{"compound": "SnSe monolayer in contact with RuO2(110)", "method": "r2SCAN+rVV10 with HSE06 band edges", "remark": "the sheet didn't stay whole; this method failed a lab check: a barrier's change between two contacts, against spectra", "electron barrier [eV]": 1.17, "hole barrier [eV]": 0.374}